First-principles data

DFT-r2SCAN gives orthorhombic copper zinc gallium telluride (CuZn2GaTe4) (space group Pmn2_1) a formation energy per atom of -0.44 eV/atom.

DFT-r2SCAN predicts that ferberite (FeWO4) (space group P2/c) has a formation energy per atom of -2.05 eV/atom. In the lab, it shows a formation enthalpy of -1182.8 kJ/mol (monoclinic, 298 K).

DFT-r2SCAN predicts that orthorhombic ThPt12 intermetallic (space group Immm) has a formation energy per atom of -0.34 eV/atom.

r²SCAN+rVV10 gives monoclinic C2F4 (space group P2_1/c) a formation energy per atom of -1.27 eV/atom.

DFT-r2SCAN predicts that rhombohedral WMo2C2O2 (space group R-3m) has a formation energy per atom of -0.73 eV/atom.

r²SCAN+rVV10 predicts that Sr3TaF11 (space group Cmcm) has a formation energy per atom of -4.04 eV/atom.

DFT-r2SCAN gives Li2SrCaAl6N8 (space group P42/m) a formation energy per atom of -1.38 eV/atom.

DFT-r2SCAN gives orthorhombic Ba2Pt2Al intermetallic (space group Fdd2) a formation energy per atom of -0.85 eV/atom.